Calculations on the Si(OH)F2-NHSiH3 + HF reaction in water (Si–N bond breaking, silicon nitride cluster model) (associative pathway, 3 additional explicit waters, etchant concentration 1 mol/L) with r2SCAN-D4/SMD//B3LYP-D4 (remark: this method missed its lab check; the change with temperature is unreliable; ωB97M-V's Si-N barriers are far below those from measured etch rates) yield a log₁₀(k_TST/s⁻¹) per bond (80 °C, [etchant] = 1 M) of 7.2. With r2SCAN-D4/SMD//B3LYP-D4, we obtain for the aqueous oxidation of the Si-Si bond of SiH(OSiH3)2-SiH3 (a cluster model of silicon's native oxide) by peracetic acid (3 additional explicit water molecules, 1 M etchant, stepwise oxidation) (remark: this method missed its lab check; the change with temperature is unreliable) a log₁₀(k_TST/s⁻¹) per bond (80 °C, [etchant] = 1 M) of 3.4.